hexagonal La2O3 in P-3m1, substitutional Sc impurity at the La site (Sc_La), charge -1, spin 1/2, about Cs symmetry, nucleus: La with 7 O at 2.36 to 2.84 Å, 5.34 Å from the atom with the most spin by PBEsol on HSE06 geometries (remark: the cell is far too small for this state) => spin-up minus spin-down electron count in the atom's Voronoi cell 0.062 electrons
alpha-Al2O3 in R-3c, interstitial Ta (Ta_i), charge +1, spin 1, about S6 symmetry, nucleus: Ta with 6 O at 2.15 Å and 2 Al at 2.30 Å, part of the defect and with the most spin by PBEsol on HSE06 geometries => spin-up minus spin-down electron count in the atom's Voronoi cell 1.240 electrons
4H-SiC in P63mc, Si on C's site next to Ti on Si's site, 4H polytype, charge +3, spin 1/2, on the quasi-cubic site of C and the quasi-cubic site of Si, about Cs symmetry, nucleus: Si with 4 C at 1.88 to 1.91 Å, 5.08 Å from the atom with the most spin, mean of 2 alike by DD-PBE0 on HSE06 geometries (remark: the ground state is unsure) => spin-up minus spin-down electron count in the atom's Voronoi cell 0.013 electrons
cubic Y2O3 in Ia-3, Cl on O's site, charge -1, spin 1, about C1 symmetry, nucleus: Y with 6 O at 2.23 to 2.37 Å, 3.53 Å from the atom with the most spin, mean of 2 alike by r2SCAN on HSE06 geometries => spin-up minus spin-down electron count in the atom's Voronoi cell 0.139 electrons
c-Si, Ge–Au complex (Ge_Si–Au_Si), charge 0, spin 3/2, about C3v symmetry, nucleus: Si with 4 Si at 2.35 to 2.36 Å, 5.91 Å from the atom with the most spin, mean of 3 alike by DD-PBE0 on HSE06 geometries (remark: the ground state is unsure) => spin-up minus spin-down electron count in the atom's Voronoi cell 0.034 electrons
monoclinic HfO2 in P21/c, Zr on Hf's site next to interstitial H, charge 0, spin 1/2, about C1 symmetry, nucleus: Hf with 7 O at 2.05 to 2.25 Å, 3.34 Å from the atom with the most spin by PBEsol on HSE06 geometries (remark: this charge is never the stable one) => spin-up minus spin-down electron count in the atom's Voronoi cell 0.037 electrons
m-ZrO2, H–Cl complex (H_i–Cl_O), charge +1, spin 1/2, on the O site with 3 Zr at a mean 2.09 Å, about C1 symmetry, nucleus: Zr with 7 O at 2.05 to 2.29 Å, 3.17 Å from the atom with the most spin by HSE06 hybrid DFT (remark: this charge is never the stable one) => spin-up minus spin-down electron count in the atom's Voronoi cell 0.126 electrons, PAW-sphere s spin population of the atom 0.008 electrons, PAW-sphere p spin population of the atom 0.001 electrons, d contribution to the site's PAW-sphere spin magnetisation 0.089 electrons, f-orbital spin population in the atom's PAW sphere 0.001 electrons
wurtzite GaN in P63mc, Mn on Ga's site next to Sc on Ga's site, charge -1, spin 5/2, about Cs symmetry, nucleus: Sc with 4 N at 2.02 to 2.07 Å, part of the defect, 3.2 Å from the atom with the most spin by DD-PBE0 on HSE06 geometries => spin-up minus spin-down electron count in the atom's Voronoi cell 0.024 electrons
HfZrO4 in Pc, W on Hf's site next to a vacancy of O, polar orthorhombic phase, Hf and Zr in alternate (001) planes, charge 0, spin 1, on the O site with 2 Hf and 2 Zr at a mean 2.19 Å, about C1 symmetry, nucleus: Zr with 6 O at 2.04 to 2.36 Å, 3.3 Å from the atom with the most spin by PBEsol on HSE06 geometries => spin-up minus spin-down electron count in the atom's Voronoi cell 0.017 electrons
β-Si3N4 in P6_3/m, Ti–Si complex (Ti_Si–Si_N), charge +3, spin 1, on the N site with 3 Si at a mean 1.74 Å, about Cs symmetry, nucleus: Si with 4 N at 1.72 to 1.78 Å, 3.99 Å from the atom with the most spin, mean of 2 alike by r2SCAN on HSE06 geometries => spin-up minus spin-down electron count in the atom's Voronoi cell 0.004 electrons
w-AlN, Zn–S complex (Zn_Al–S_N), charge +1, spin 1/2, about Cs symmetry, nucleus: Zn with 3 N at 1.91 to 2.14 Å and 1 S at 2.23 Å, part of the defect, 2.14 Å from the atom with the most spin by PBEsol on HSE06 geometries => spin-up minus spin-down electron count in the atom's Voronoi cell 0.054 electrons
diamond-cubic Ge in Fd-3m, interstitial Ti, at the measured lattice, charge +1, spin 3/2, about Td symmetry, nucleus: Ge with 4 Ge at 2.43 to 2.45 Å, 5.0 Å from the atom with the most spin, mean of 4 alike by DD-PBE0 on HSE06 geometries => spin-up minus spin-down electron count in the atom's Voronoi cell 0.008 electrons
rutile SnO2 in P4_2/mnm, Nb–Ga complex (Nb_Sn–Ga_Sn), charge +1, spin 1/2, about Cs symmetry, nucleus: Sn with 6 O at 2.05 to 2.09 Å, 4.85 Å from the atom with the most spin, mean of 2 alike by PBEsol on HSE06 geometries => spin-up minus spin-down electron count in the atom's Voronoi cell -0.001 electrons